| crystal | symmetry | case | theory | remark | substitutional energy [eV] |
|---|---|---|---|---|---|
| CaCuAs | No. 157 | point defect Co(Cu), 1 in 9 | PET-OMat-S (machine-learned potential) | - | 0.67 |
| M-type LuTaO4 | No. 15 | point defect Mn(Lu), 1 in 4 | DFT-HSE06 | - | 6.24 |
| CsTi5Se8 | No. 12 | point defect Br(Se) (site 3 of 4), 1 in 16 | DFT-r2SCAN | - | 0.11 |
| CaTaAs2 | R-3m | Sr substituting for Ca, 1 in 7 | DFT-PBEsol | - | 0.25 |
| Hf4Zr3Ti | No. 31 | point defect Nb(Zr) (site 1 of 2), 1 in 12 | DFT-r2SCAN | - | 0.52 |
| kesterite Cu2ZnGeTe4 | - | point defect Ga(Cu) (site 1 of 2), 1 in 10 | DFT-HSE06 | doubtful: it includes the strain energy of another functional's geometry | 1.04 |
| Ba2CaBiO6 | No. 148 | point defect Na(Ca), 1 in 4 | PET-OMat-S (machine-learned potential) | - | 4.81 |
| Hf2ZrTiN4 | No. 123 | point defect O(N) (next to 4 Hf and 2 Zr), 1 in 16 | SOGGA | doubtful: it includes the strain energy of another functional's geometry | -0.99 |
| ZrSn3Se8 | No. 2 | point defect Cl(Se) (site 1 of 4), 1 in 16 | DFT (LDA) | doubtful: it includes the strain energy of another functional's geometry | -1.84 |
| Cu2MnSiSe4 | I-42m | B substituting for Si, 1 in 4 | SOGGA | doubtful: it includes the strain energy of another functional's geometry | 0.93 |
| GeO2 | No. 40 | point defect P(O) (site 2 of 3), 1 in 24 | DFT-r2SCAN | - | 4.14 |
| Sr3Mg2Cu2As4 | P-3m1 | In substituting for Mg, 1 in 8 | DFT-PBEsol | - | 1.52 |
| PdAl | No. 198 | point defect Ge(Pd), 1 in 16 | rVV10 | doubtful: it includes the strain energy of another functional's geometry | 2.39 |
| Nb2W2S5Se3 | No. 1 | point defect Cl(Se) (site 1 of 3), 1 in 6 | r2SCAN+rVV10 | - | 0.32 |
| Y2Pd5Si2 | No. 123 | point defect Ge(Si), 1 in 8 | DFT-PBEsol | - | 0.47 |
| SrHfO3 | Cmcm | Ag substituting for Sr (4-fold site), 1 in 8 | DFT-HSE06 | - | 7.60 |
| Rb2VMnF6 | No. 225 | point defect Ti(V), 1 in 4 | DFT-r2SCAN | - | 0.13 |
| Pd4NiAl5 | P4/mmm | Ge substituting for Al (site 1 of 3), 1 in 20 | DFT-PBEsol | - | 1.39 |
| In2GaP2Sb | No. 119 | point defect Pb(In), 1 in 10 | r2SCAN+rVV10 | doubtful: it includes the strain energy of another functional's geometry | 1.50 |
| Ba2AgO6I | No. 148 | point defect Te(I), 1 in 4 | DFT-r2SCAN | - | -1.99 |
| Ni4Ag3In3 | No. 164 | point defect Ga(In) (11-fold site), 1 in 9 | r2SCAN+SOC | - | 0.05 |
| Pd7Sn | No. 225 | point defect In(Sn), 1 in 4 | PET-OMat-S (machine-learned potential) | - | 0.32 |
| In2Ga5P4As3 | Cm | Zn substituting for Ga (site 2 of 5), 1 in 10 | r2SCAN+D3(BJ) | - | 0.86 |
| L12-ordered CoPt3 | - | point defect Mn(Co), 1 in 8 | SOGGA | doubtful: it includes the strain energy of another functional's geometry | -0.86 |